Ca2PtSi (space group R3m), neutral Si-on-Pt antisite, 28-atom cell, from the pure elements / PET-OMat-S (machine-learned potential) / defect formation energy: 1.38 eV
V₂Ru₃In (space group P4/mmm), neutral In-on-vanadium antisite defect (In_V), 24-site supercell, all Δμ = 0 relative to the elemental phases / GGA-PBEsol / defect formation energy: 1.11 eV
YPd₃Au₄ (space group C2/m), neutral Y interstitial (Yᵢ), 32-site supercell, all Δμ = 0 relative to the elemental phases / PET-OMat-S (machine-learned potential) (remark: doubtful: a label or description may not fit the structure that was computed) / defect formation energy: -0.85 eV
CuSn₂S₄ (space group Fd3̄m), neutral S-on-Cu antisite defect (SCu), 28-site supercell, all Δμ = 0 relative to the elemental phases / r2SCAN meta-GGA / defect formation energy: 1.96 eV
Ba₂SrUO₆ (space group R3̄), neutral Sr-on-Ba antisite defect (SrBa), 30-site supercell, all Δμ = 0 relative to the elemental phases / r2SCAN meta-GGA (remark: doubtful: it includes the strain energy of another functional's geometry) / defect formation energy: 0.18 eV
Pd₅CuSe₈ (space group I4̄m2), neutral Se monovacancy (VSe) (next to 1 Cu and 3 Pd), 28-site supercell, all Δμ = 0 relative to the elemental phases / BEEF-vdW (remark: doubtful: it includes the strain energy of another functional's geometry) / defect formation energy: 0.89 eV
SiC (space group Amm2), neutral C vacancy (next to 4 Si), 48-atom cell, C-rich / r2SCAN meta-GGA / defect formation energy: 2.15 eV
MgYAu₂ (space group P4/mmm), neutral Y monovacancy (VY), 32-site supercell, all Δμ = 0 relative to the elemental phases / TM / defect formation energy: 2.24 eV
Ni₅As₂ (space group C2/c), neutral Ni monovacancy (VNi) (13-fold site), 28-atom cell, Ni-rich growth conditions / GGA-PBEsol / defect formation energy: 0.47 eV
Rb2GeAs2 (space group Ibam), neutral Rb vacancy, 30-atom cell, from the pure elements / r2SCAN meta-GGA / defect formation energy: 2.12 eV
Ga₆AlAs₄Sb₃ (space group P1), neutral Ga monovacancy (VGa) (site 6 of 6), 28-site supercell, all Δμ = 0 relative to the elemental phases / PET-OMat-S (machine-learned potential) / defect formation energy: 2.25 eV
ScPbIO6 (space group P312), neutral F interstitial, 27-atom cell, from the pure elements / HSE06 hybrid DFT (remark: doubtful: it includes the strain energy of another functional's geometry) / defect formation energy: -0.34 eV
Ti₃Cu (space group Pm3̄n), neutral Ti monovacancy (VTi), 32-atom cell, Ti-rich growth conditions / r²SCAN+D3(BJ) / defect formation energy: 2.43 eV
TiV₂Ir (space group P4₂/mmc), neutral Ti monovacancy (v_Ti), 32-site supercell, all Δμ = 0 relative to the elemental phases / PET-OMAD-S (machine-learned potential) / defect formation energy: 2.32 eV
ordered PtS₀.₅Se₀.₅ (space group P4̄m2), neutral Pt monovacancy (VPt), 32-site supercell, all Δμ = 0 relative to the elemental phases / MACE-MPA-0 (machine-learned potential) / defect formation energy: 0.76 eV
Ti₂TaMo₂ (space group R3̄m), neutral Ti monovacancy (VTi), 35-site supercell, all Δμ = 0 relative to the elemental phases / MACE-MPA-0 (machine-learned potential) / defect formation energy: 2.90 eV
Sn2Ge3SiN8 (space group R3m), neutral H interstitial, 28-atom cell, from the pure elements / SCAN+rVV10 (remark: doubtful: it includes the strain energy of another functional's geometry) / defect formation energy: 1.60 eV
Ba6Bi3O2 (space group I4/mmm), neutral O vacancy, 33-atom cell, from the pure elements / MACE-MPA-0 (machine-learned potential) / defect formation energy: 4.27 eV
Hf₂ZrS₄Te₂ (space group P3̄m1), neutral Te-on-S antisite defect (TeS) (next to 3 Hf), 36-site supercell, all Δμ = 0 relative to the elemental phases / r²SCAN+D3(BJ) / defect formation energy: 1.53 eV
WMo₂VSe₈ (space group Pmm2), neutral Mo interstitial (Moᵢ), 24-site supercell, all Δμ = 0 relative to the elemental phases / rVV10 (remark: doubtful: the cells may differ in a second way, such as a distortion that only some of them made, so their differences needn't come from the stated change) / defect formation energy: 1.81 eV
HfTi₄NbN₆ (space group P3m1), neutral Hf-on-Ti antisite defect (HfTi) (site 1 of 4), 48-site supercell, all Δμ = 0 relative to the elemental phases / r2SCAN meta-GGA (remark: doubtful) / defect formation energy: 0.26 eV
Sc6ReO12 (space group R-3), neutral O vacancy (4-fold site), 38-atom cell, from the pure elements / GGA-PBEsol / defect formation energy: 4.34 eV
La₂Pt₅Zn₅ (space group Pmmm), neutral Zn monovacancy (VZn) (next to 4 Pt and 4 Zn), 24-site supercell, all Δμ = 0 relative to the elemental phases / PET-OMat-S (machine-learned potential) / defect formation energy: 1.24 eV
CsK₂ScP₂O₈ (space group P3̄m1), neutral Cs-on-K antisite defect (CsK), 28-site supercell, all Δμ = 0 relative to the elemental phases / SOGGA (remark: doubtful: it includes the strain energy of another functional's geometry) / defect formation energy: 0.41 eV